{"compound": "Nb4Co4Ga2SbAs", "space_group": "I-4", "method": "GAM", "remark": "doubtful: it includes the strain energy of another functional's geometry", "energy of mixing from Nb2Co2GaSb and Nb2Co2GaAs in the I-42d structure [meV/atom]": 7.849}